Simulation summary

Crystal	Symmetry	System	Functional	Remark	Result	experimental value
rhombohedral ordered In0.5Al0.5P0.75Sb0.25	#160	Sn-for-Sb substitution, 1/4 substitution	r2SCAN-L	-	density of electronic states g(E) within roughly 0.4 eV on either side of the Fermi level 0.085 states/eV per atom	-
tetragonal Rh1 Ru2 Ta1	#123	neutral Ta-on-Ru antisite defect, 32-site supercell	DFT-r2SCAN	-	density of electronic states g(E) within roughly 0.4 eV on either side of the Fermi level 0.836 states/eV per atom	-
trigonal As2 Si1 Ti3 Zr3	#157	P-for-As substitution, 1/6 substitution	DFT-PBEsol	-	density of electronic states g(E) within roughly 0.4 eV on either side of the Fermi level 0.566 states/eV per atom	-
Cu3Au-type TiPt3	-	Ba-for-Ti substitution, 1/8 substitution	MS1	doubtful	density of electronic states g(E) within roughly 0.4 eV on either side of the Fermi level 0.385 states/eV per atom	-
K3LaF6	C2/m	Ti substituting for La, 1 in 4	DFT-PBEsol	-	total spin magnetic moment of the cell 1 Bohr magnetons; maximum local spin moment 0.740 Bohr magnetons	-
tetragonal Hf1 N5 Ti2 V2	#139	(001)-oriented surface, 10.6 Å thick film	WC	doubtful: it includes the strain energy of another functional's geometry	surface energy γ 1.46 J m-2	-
monoclinic ordered In0.4Ga0.4Al0.2N	#8	neutral N self-interstitial, 30-site supercell	DFT-r2SCAN	-	total spin magnetic moment of the cell 1.074 Bohr magnetons; maximum local spin moment 0.291 Bohr magnetons	-
tetragonal Br5 Cs2 Mo1 O1	#107	(100)-oriented surface, 7.5 Å thick film	DFT (LDA)	-	maximum local spin moment 0.797 Bohr magnetons	-
bct Sn	#139	(001)-oriented surface, 6.7 Å thick film	DFT-PBEsol	-	surface energy γ 0.37 J m-2	Sn (I41/amd): mean surface energy 0.673 J/m² (at melting point, in vacuum, zero creep)
hexagonal Ba1 Ge2 Y1 Zn2	#194	neutral H in an interstitial position, 36-site supercell	r2SCAN+SOC	-	density of electronic states g(E) within roughly 0.4 eV on either side of the Fermi level 0.426 states/eV per atom	-
Cu2 Ru1 Y8	-	(110) slab, ≈10-Å-thick layer with the outermost Y substituted by Gd, indices in the ordered crystal's lattice basis	DFT-HSE06	-	magnetization M 0.86 μ_B/atom	-
Ti2TaRu6Al3	P-3m1	-	DFT-PBEsol	-	ΔE_f -0.73 eV atom⁻¹	-
monoclinic Bi2 Br2 Mg1 Mn1 S4	#12	(100)-oriented surface, 12.5 Å thick film	DFT-r2SCAN	not the ground state	VBM depth below vacuum 4.55 eV	-
monoclinic ordered Ba0.5Sr1.5Cu	#12	Au-for-Cu substitution (site 2 of 2), 1/12 substitution	DFT-r2SCAN	-	density of electronic states g(E) within roughly 0.4 eV on either side of the Fermi level 0.854 states/eV per atom	-
orthorhombic Ag1 Cu7	#65	neutral Ag-on-Cu antisite defect (site 2 of 3), 32-atom host supercell, Cu-rich regime	DFT-HSE06	doubtful: it includes the strain energy of another functional's geometry	formation energy 0.11 eV	-
orthorhombic Nb1 O4 V1	#35	(100)-oriented surface, 6.6 Å thick film	DFT-PBEsol	-	density of electronic states g(E) within roughly 0.2 eV on either side of the Fermi level 0.394 states/eV per atom; degree of spin polarisation around E_F 50.95 %; maximum local spin moment 1.060 Bohr magnetons	-
cubic Fe1 Mn1 Sn1 Ta1	#216	neutral Fe-on-Sn antisite defect, supercell size: 32 atoms, reference: pure elements	r2SCAN+rVV10	doubtful: the cells may differ in a second way, such as a distortion that only some of them made, so their differences needn't come from the stated change	formation energy 0.25 eV	-
monoclinic S7 Se1 Ta1 W3	#6	neutral S vacancy (site 6 of 7), 24-site supercell	r2SCAN+D3(BJ)	-	density of electronic states g(E) within roughly 0.4 eV on either side of the Fermi level 0.282 states/eV per atom	-
tetragonal V1 Zn8	#139	-	r2SCAN+rVV10	-	cell volume per atom 13.9 Å³ per atom	-
Na5NpO6	C2/m	neutral Np-on-Na antisite (site 2 of 3), 36-atom cell	DFT-PBEsol	-	total spin magnetic moment of the cell 6 Bohr magnetons	-
tetragonal Bi1 Pd7 Te2	#139	-	DFT-r2SCAN	-	calculated band gap 0.00 eV	-
hexagonal In1 Ni1 Y1	#189	(10-10)-oriented surface, 6.4 Å thick film	WC	doubtful	density of electronic states g(E) within roughly 0.2 eV on either side of the Fermi level 1.001 states/eV per atom	-
monoclinic ordered GaP0.25As0.375Sb0.375	#6	neutral Ga-on-P antisite defect (site 1 of 2), supercell size: 32 atoms, reference: pure elements	SOGGA11	doubtful: it includes the strain energy of another functional's geometry	formation energy 1.21 eV	-
L21 NbRu2Al	-	Sb-for-Ru substitution, doped with 25% antimony	PBEsol+SOC	-	density of electronic states g(E) within roughly 0.4 eV on either side of the Fermi level 0.499 states/eV per atom	-
TiPt2Ga	P63/mmc	(10-10) surface, 10.9 Å film	DFT-r2SCAN	-	nearest-neighbor distance averaged over all atoms 2.541 Å; slab thickness d between the centres of the outermost atoms 9.479 Å; shortest interatomic distance 2.485 Å	-
rhombohedral ordered Sc0.4In0.4Ga0.2N	#160	C-for-N substitution (next to 6 Sc), doped with 6.67% carbon	DFT-HSE06	-	calculated max. energy gap near E_F 1.585 eV; calculated HOMO-LUMO gap 0.000 eV	-
tetragonal Ga2 Pt7 Sn1	#139	(100)-oriented surface, 8.1 Å thick film	r2SCAN+SOC	doubtful: it includes the strain energy of another functional's geometry	surface energy γ 1.68 J m-2	-
monoclinic ordered TaWSe3.5Te0.5	#6	neutral Te-on-Ta antisite defect (next to 6 Se), supercell size: 24 atoms, reference: pure elements	optB88-vdW	doubtful: it includes the strain energy of another functional's geometry	formation energy 5.53 eV	-
Mg4IrPdIn2	P-6m2	(11-20) surface, 9.2 Å film	DFT-HSE06	doubtful	density of electronic states g(E) within roughly 0.2 eV on either side of the Fermi level 0.392 states/eV per atom	-
PdF4	Fdd2	(100) surface, 13.8 Å film	DFT-r2SCAN	doubtful: it includes the strain energy of another functional's geometry	surface energy γ 1.08 J m-2	-
BaMnP	P4/nmm	(100) surface, 5.7 Å film	DFT-r2SCAN	-	calculated band gap 0.00 eV	-
monoclinic C2 Fe1 Y2	#12	(010)-oriented surface, 10.0 Å thick film	PBEsol+DMFT	-	largest screened d-shell local moment in the paramagnetic phase 0.904 Bohr magnetons; max. d-shell μ_inst 1.942 Bohr magnetons; mass enhancement m*/m 1.891	-